With r2SCAN + T-matrix and Boltzmann transport, we obtain for a carbon dopant on an oxygen site in rock-salt magnesium monoxide (net charge -2 per defect, number density 1 x 10^20/cm^3, scattering by free charge carriers excluded) (remark: this method missed its lab check on dopants that give free carriers; the defect's scattering is probably a little low) a mean phonon-defect scattering rate (2 THz) of 0.083 ns⁻¹, a mean phonon-defect scattering rate (3 THz) of 0.47 ns⁻¹, a mean phonon-defect scattering rate (4 THz) of 2.6 ns⁻¹, a mean phonon-defect scattering rate (6 THz) of 45 ns⁻¹, a mean phonon-defect scattering rate (8 THz) of 160 ns⁻¹ and a mean phonon-defect scattering rate (12 THz) of 160 ns⁻¹.
With PBEsol (partly with r2SCAN force constants) + T-matrix and Boltzmann transport, we obtain for Ge on B's site in zinc-blende BP [F-43m] (charge +1, no free-carrier scattering, 1e20 defects/cm³) (remark: the same calculation in r2SCAN missed its lab check on dopants that give free carriers; from a small supercell, whose images affect the defect strongly) a mean phonon-defect scattering rate (1.5 THz) of 0.19 ns⁻¹, a mean phonon-defect scattering rate (2 THz) of 0.71 ns⁻¹, a mean phonon-defect scattering rate (3 THz) of 6.5 ns⁻¹, a mean phonon-defect scattering rate (4 THz) of 84 ns⁻¹, a mean phonon-defect scattering rate (6 THz) of 93 ns⁻¹ and a mean phonon-defect scattering rate (8 THz) of 92 ns⁻¹.
Calculations on a fluorine dopant on an oxygen site in zincite (zinc monoxide) (net charge +1 per defect, number density 1 x 10^20/cm^3, scattering by free charge carriers excluded) with PBEsol (partly with r2SCAN force constants) + T-matrix and Boltzmann transport (remark: the same calculation in r2SCAN missed its lab check on dopants that give free carriers; the defect's scattering is probably a little low; the longest shear waves are probably too slow) yield a mean phonon-defect scattering rate (0.5 THz) of 0.0069 ns⁻¹ and a mean phonon-defect scattering rate (1 THz) of 0.11 ns⁻¹.
Calculations on an iron interstitial in beta-gallium sesquioxide (q = +1, S = 3/2, without phonon–carrier scattering, n$_{def}$ = 1×10²⁰ cm⁻³) with r2SCAN + T-matrix and Boltzmann transport (remark: this method missed its lab check on dopants that give free carriers; the defect's scattering is probably a little low; leaves out scattering by the defect's spin or reorientation; rough, as an atom is too loosely held to be harmonic) yield a mean phonon-defect scattering rate (1.5 THz) of 15 ns⁻¹, a mean phonon-defect scattering rate (2 THz) of 13 ns⁻¹, a mean phonon-defect scattering rate (3 THz) of 92 ns⁻¹, a mean phonon-defect scattering rate (4 THz) of 83 ns⁻¹ and a mean phonon-defect scattering rate (6 THz) of 95 ns⁻¹.
With r2SCAN + T-matrix and Boltzmann transport, we obtain for gallium vacancies in 3C-gallium monophosphide (net charge -3 per defect, number density 1 x 10^20/cm^3, scattering by free charge carriers excluded) (remark: this method missed its lab check on dopants that give free carriers; the defect's scattering is probably a little low; the change in the bonds probably reaches beyond the atoms calculated; a lower structure may have been missed; this charge state may not be the stable one) a mean phonon-defect scattering rate (0.5 THz) of 0.057 ns⁻¹, a mean phonon-defect scattering rate (1 THz) of 0.98 ns⁻¹, a mean phonon-defect scattering rate (1.5 THz) of 5.8 ns⁻¹, a mean phonon-defect scattering rate (2 THz) of 24 ns⁻¹ and a mean phonon-defect scattering rate (3 THz) of 72 ns⁻¹.
With r2SCAN + T-matrix and Boltzmann transport, we obtain for a tellurium dopant on a phosphorus site in zinc-blende indium monophosphide (net charge +1 per defect, number density 1 x 10^20/cm^3, scattering by free charge carriers excluded) (remark: this method missed its lab check on dopants that give free carriers; the defect's scattering is probably a little low) a mean phonon-defect scattering rate (0.5 THz) of 0.052 ns⁻¹, a mean phonon-defect scattering rate (1 THz) of 2.1 ns⁻¹, a mean phonon-defect scattering rate (1.5 THz) of 71 ns⁻¹, a mean phonon-defect scattering rate (2 THz) of 36 ns⁻¹ and a mean phonon-defect scattering rate (3 THz) of 18 ns⁻¹.
With PBEsol (partly with r2SCAN force constants) + T-matrix and Boltzmann transport, we obtain for Br on O's site in α-Al2O3 [R-3c] (charge +1, no free-carrier scattering, 1e20 defects/cm³) (remark: the same calculation in r2SCAN missed its lab check on dopants that give free carriers; the defect's scattering is probably a little low) a mean phonon-defect scattering rate (2 THz) of 1.2 ns⁻¹, a mean phonon-defect scattering rate (3 THz) of 13 ns⁻¹, a mean phonon-defect scattering rate (4 THz) of 160 ns⁻¹, a mean phonon-defect scattering rate (6 THz) of 200 ns⁻¹, a mean phonon-defect scattering rate (8 THz) of 150 ns⁻¹ and a mean phonon-defect scattering rate (12 THz) of 170 ns⁻¹.
With HSE06 (partly with r2SCAN force constants) + T-matrix and Boltzmann transport, we obtain for a chromium dopant on an indium site in ZnInGaO$_{4}$ (IGZO) [R3m, no. 160] (ordered structure, neutral charge state, 3 unpaired electrons, defect concentration 1×10²⁰ cm⁻³) (remark: the same calculation in r2SCAN missed its lab check; leaves out scattering by the defect's spin or reorientation; the real, disordered material conducts heat much less well) a mean phonon-defect scattering rate (0.5 THz) of 0.0062 ns⁻¹, a mean phonon-defect scattering rate (1 THz) of 0.097 ns⁻¹, a mean phonon-defect scattering rate (1.5 THz) of 0.52 ns⁻¹, a mean phonon-defect scattering rate (2 THz) of 1.4 ns⁻¹, a mean phonon-defect scattering rate (3 THz) of 23 ns⁻¹ and a mean phonon-defect scattering rate (4 THz) of 28 ns⁻¹.
Calculations on a lithium interstitial in cubic diindium trioxide (net charge +1 per defect, number density 1 x 10^20/cm^3, scattering by free charge carriers excluded) with PBEsol (partly with r2SCAN force constants) + T-matrix and Boltzmann transport (remark: the same calculation in r2SCAN missed its lab check on dopants that give free carriers; the defect's scattering is probably a little low) yield a mean phonon-defect scattering rate (0.5 THz) of 0.0099 ns⁻¹, a mean phonon-defect scattering rate (1 THz) of 0.17 ns⁻¹, a mean phonon-defect scattering rate (1.5 THz) of 1.0 ns⁻¹, a mean phonon-defect scattering rate (2 THz) of 4.1 ns⁻¹, a mean phonon-defect scattering rate (3 THz) of 49 ns⁻¹ and a mean phonon-defect scattering rate (4 THz) of 49 ns⁻¹.
Calculations on a phosphorus dopant on a silicon site in β-trisilicon tetranitride [P6$_{3}$/m, no. 176] (q = -1, P relaxed into a vacancy–P_i-like complex, phonon–electron scattering omitted, n$_{def}$ = 1 × 10^20 cm^-3) with r2SCAN + T-matrix and Boltzmann transport (remark: this method missed its lab check on dopants that give free carriers; the defect's scattering is probably a little low; this method makes the pure crystal's conductivity far too high) yield a mean phonon-defect scattering rate (2 THz) of 0.55 ns⁻¹, a mean phonon-defect scattering rate (3 THz) of 6.8 ns⁻¹, a mean phonon-defect scattering rate (4 THz) of 9.5 ns⁻¹, a mean phonon-defect scattering rate (6 THz) of 120 ns⁻¹, a mean phonon-defect scattering rate (8 THz) of 140 ns⁻¹ and a mean phonon-defect scattering rate (12 THz) of 130 ns⁻¹.
Calculations on I on Si's site in diamond cubic Si [Fd-3m] (charge +1, no free-carrier scattering, 1e20 defects/cm³) with HSE06 (partly with r2SCAN force constants) + T-matrix and Boltzmann transport (remark: the same calculation in r2SCAN missed its lab check on dopants that give free carriers; rough, as its electronic state depends on the k-points) yield a mean phonon-defect scattering rate (1 THz) of 1.0 ns⁻¹, a mean phonon-defect scattering rate (1.5 THz) of 10 ns⁻¹, a mean phonon-defect scattering rate (2 THz) of 400 ns⁻¹, a mean phonon-defect scattering rate (3 THz) of 95 ns⁻¹, a mean phonon-defect scattering rate (4 THz) of 180 ns⁻¹ and a mean phonon-defect scattering rate (6 THz) of 130 ns⁻¹.
With r2SCAN + T-matrix and Boltzmann transport, we obtain for a carbon dopant on a gallium site in zinc-blende gallium(III) antimonide [F$\bar{4}$3m, no. 216] (net charge +1 per defect, number density 1 x 10^20/cm^3, scattering by free charge carriers excluded) (remark: this method missed its lab check on dopants that give free carriers; the defect's scattering is probably a little low) a mean phonon-defect scattering rate (0.5 THz) of 0.026 ns⁻¹, a mean phonon-defect scattering rate (1 THz) of 0.74 ns⁻¹, a mean phonon-defect scattering rate (1.5 THz) of 18 ns⁻¹, a mean phonon-defect scattering rate (2 THz) of 65 ns⁻¹ and a mean phonon-defect scattering rate (3 THz) of 12 ns⁻¹.
Calculations on a nitrogen substitutional in diamond (carbon) (charge 0, 1 unpaired e⁻, defect conc. 1E20/cm³) with r2SCAN + T-matrix and Boltzmann transport (remark: this method missed its lab check; leaves out scattering by the defect's spin or reorientation) yield a mean phonon-defect scattering rate (4 THz) of 0.096 ns⁻¹, a mean phonon-defect scattering rate (6 THz) of 0.54 ns⁻¹, a mean phonon-defect scattering rate (8 THz) of 2.0 ns⁻¹, a mean phonon-defect scattering rate (12 THz) of 18 ns⁻¹, a mean phonon-defect scattering rate (16 THz) of 76 ns⁻¹ and a mean phonon-defect scattering rate (24 THz) of 63 ns⁻¹.
With HSE06 (partly with r2SCAN force constants) + T-matrix and Boltzmann transport, we obtain for a chlorine dopant on an arsenic site in zinc-blende gallium monoarsenide (net charge +2 per defect, number density 1 x 10^20/cm^3, scattering by free charge carriers excluded) (remark: the same calculation in r2SCAN missed its lab check on dopants that give free carriers; the defect's scattering is probably a little low; rough, as a distortion around the defect is nearly unstable) a mean phonon-defect scattering rate (0.5 THz) of 0.30 ns⁻¹, a mean phonon-defect scattering rate (1 THz) of 12 ns⁻¹, a mean phonon-defect scattering rate (1.5 THz) of 210 ns⁻¹, a mean phonon-defect scattering rate (2 THz) of 25 ns⁻¹, a mean phonon-defect scattering rate (3 THz) of 77 ns⁻¹ and a mean phonon-defect scattering rate (4 THz) of 140 ns⁻¹.
Calculations on a beryllium dopant on a carbon site in zinc-blende carborundum (charge state 0, 2 unpaired spins, defect concentration 1e20 cm⁻³) with PBEsol (partly with r2SCAN force constants) + T-matrix and Boltzmann transport (remark: the same calculation in r2SCAN missed its lab check; leaves out scattering by the defect's spin or reorientation; from a small supercell, whose images affect the defect strongly) yield a mean phonon-defect scattering rate (2 THz) of 3.7 ns⁻¹, a mean phonon-defect scattering rate (3 THz) of 60 ns⁻¹, a mean phonon-defect scattering rate (4 THz) of 310 ns⁻¹, a mean phonon-defect scattering rate (6 THz) of 220 ns⁻¹, a mean phonon-defect scattering rate (8 THz) of 190 ns⁻¹ and a mean phonon-defect scattering rate (12 THz) of 140 ns⁻¹.
Calculations on a zinc interstitial in 2H-aluminium nitride (net charge +2 per defect, number density 1 x 10^20/cm^3, scattering by free charge carriers excluded) with r2SCAN + T-matrix and Boltzmann transport (remark: this method missed its lab check on dopants that give free carriers; the defect's scattering is probably a little low) yield a mean phonon-defect scattering rate (2 THz) of 2.2 ns⁻¹, a mean phonon-defect scattering rate (3 THz) of 230 ns⁻¹, a mean phonon-defect scattering rate (4 THz) of 160 ns⁻¹, a mean phonon-defect scattering rate (6 THz) of 91 ns⁻¹, a mean phonon-defect scattering rate (8 THz) of 140 ns⁻¹ and a mean phonon-defect scattering rate (12 THz) of 180 ns⁻¹.
With HSE06 (partly with r2SCAN force constants) + T-matrix and Boltzmann transport, we obtain for B on Al's site in zinc-blende AlAs [F-43m] (neutral, 1e20 defects/cm³) (remark: the same calculation in r2SCAN missed its lab check) a mean phonon-defect scattering rate (0.5 THz) of 0.0082 ns⁻¹, a mean phonon-defect scattering rate (1 THz) of 0.15 ns⁻¹, a mean phonon-defect scattering rate (1.5 THz) of 1.0 ns⁻¹, a mean phonon-defect scattering rate (2 THz) of 5.0 ns⁻¹, a mean phonon-defect scattering rate (3 THz) of 46 ns⁻¹ and a mean phonon-defect scattering rate (4 THz) of 81 ns⁻¹.
Calculations on an yttrium dopant on a tin site in rutile tin(IV) oxide (net charge -1 per defect, number density 1 x 10^20/cm^3, scattering by free charge carriers excluded) with PBEsol (partly with r2SCAN force constants) + T-matrix and Boltzmann transport (remark: the same calculation in r2SCAN missed its lab check on dopants that give free carriers; the defect's scattering is probably a little low) yield a mean phonon-defect scattering rate (1.5 THz) of 0.63 ns⁻¹, a mean phonon-defect scattering rate (2 THz) of 18 ns⁻¹, a mean phonon-defect scattering rate (3 THz) of 34 ns⁻¹, a mean phonon-defect scattering rate (4 THz) of 24 ns⁻¹, a mean phonon-defect scattering rate (6 THz) of 65 ns⁻¹ and a mean phonon-defect scattering rate (8 THz) of 30 ns⁻¹.
With PBEsol (partly with r2SCAN force constants) + T-matrix and Boltzmann transport, we obtain for Ta on B's site in BN [F-43m] (charge +2, no free-carrier scattering, 1e20 defects/cm³) (remark: the same calculation in r2SCAN missed its lab check on dopants that give free carriers; the defect's scattering is probably a little low; from a small supercell, whose images affect the defect strongly) a mean phonon-defect scattering rate (3 THz) of 65 ns⁻¹, a mean phonon-defect scattering rate (4 THz) of 1100 ns⁻¹, a mean phonon-defect scattering rate (6 THz) of 61 ns⁻¹, a mean phonon-defect scattering rate (8 THz) of 65 ns⁻¹, a mean phonon-defect scattering rate (12 THz) of 120 ns⁻¹ and a mean phonon-defect scattering rate (16 THz) of 140 ns⁻¹.
Calculations on a beryllium dopant on a hafnium site in m-hafnium(IV) oxide (q = -2, Be relaxed into a vacancy–Be_i-like complex, phonon–electron scattering omitted, n$_{def}$ = 1 × 10^20 cm^-3) with r2SCAN + T-matrix and Boltzmann transport (remark: this method missed its lab check on dopants that give free carriers; the defect's scattering is probably a little low; the host's anharmonic force constants fit less well than usual) yield a mean phonon-defect scattering rate (1.5 THz) of 12 ns⁻¹, a mean phonon-defect scattering rate (2 THz) of 39 ns⁻¹, a mean phonon-defect scattering rate (3 THz) of 74 ns⁻¹, a mean phonon-defect scattering rate (4 THz) of 83 ns⁻¹, a mean phonon-defect scattering rate (6 THz) of 99 ns⁻¹ and a mean phonon-defect scattering rate (8 THz) of 93 ns⁻¹.
With PBEsol (partly with r2SCAN force constants) + T-matrix and Boltzmann transport, we obtain for a nitrogen dopant on an oxygen site in m-zirconium(IV) oxide (O_3c site, defect charge -1, N$_{def}$ = 1×10²⁰ cm⁻³, scattering by carriers omitted) (remark: the same calculation in r2SCAN missed its lab check on dopants that give free carriers; the defect's scattering is probably a little low; the host's anharmonic force constants fit less well than usual) a mean phonon-defect scattering rate (1.5 THz) of 0.19 ns⁻¹, a mean phonon-defect scattering rate (2 THz) of 0.59 ns⁻¹, a mean phonon-defect scattering rate (3 THz) of 5.0 ns⁻¹, a mean phonon-defect scattering rate (4 THz) of 18 ns⁻¹, a mean phonon-defect scattering rate (6 THz) of 15 ns⁻¹ and a mean phonon-defect scattering rate (8 THz) of 20 ns⁻¹.
With HSE06 (partly with r2SCAN force constants) + T-matrix and Boltzmann transport, we obtain for interstitial B in zinc-blende GeSi [F-43m] (ordered model, charge +1, no free-carrier scattering, 1e20 defects/cm³) (remark: the same calculation in r2SCAN missed its lab check on dopants that give free carriers; from a small supercell, whose images affect the defect strongly; the real, disordered material conducts heat much less well) a mean phonon-defect scattering rate (0.5 THz) of 0.0014 ns⁻¹, a mean phonon-defect scattering rate (1 THz) of 0.031 ns⁻¹, a mean phonon-defect scattering rate (1.5 THz) of 0.24 ns⁻¹, a mean phonon-defect scattering rate (2 THz) of 1.4 ns⁻¹, a mean phonon-defect scattering rate (3 THz) of 36 ns⁻¹ and a mean phonon-defect scattering rate (4 THz) of 91 ns⁻¹.
Calculations on a bromine substitutional in diamond-cubic germanium [Fd$\bar{3}$m, no. 227] (net charge +1 per defect, number density 1 x 10^20/cm^3, scattering by free charge carriers excluded) with PBEsol (partly with r2SCAN force constants) + T-matrix and Boltzmann transport (remark: the same calculation in r2SCAN missed its lab check on dopants that give free carriers; rough, as its electronic state depends on the k-points; the host's gap nearly or wholly closes in this functional) yield a mean phonon-defect scattering rate (0.5 THz) of 0.21 ns⁻¹, a mean phonon-defect scattering rate (1 THz) of 6.5 ns⁻¹, a mean phonon-defect scattering rate (1.5 THz) of 110 ns⁻¹, a mean phonon-defect scattering rate (2 THz) of 80 ns⁻¹, a mean phonon-defect scattering rate (3 THz) of 81 ns⁻¹ and a mean phonon-defect scattering rate (4 THz) of 92 ns⁻¹.
Calculations on a zinc dopant on a beryllium site in wurtzite beryllium monoxide (1 × 10²⁰ neutral defects per cubic centimeter) with r2SCAN + T-matrix and Boltzmann transport (remark: this method missed its lab check) yield a mean phonon-defect scattering rate (3 THz) of 6.5 ns⁻¹, a mean phonon-defect scattering rate (4 THz) of 88 ns⁻¹, a mean phonon-defect scattering rate (6 THz) of 160 ns⁻¹, a mean phonon-defect scattering rate (8 THz) of 68 ns⁻¹, a mean phonon-defect scattering rate (12 THz) of 76 ns⁻¹ and a mean phonon-defect scattering rate (16 THz) of 89 ns⁻¹.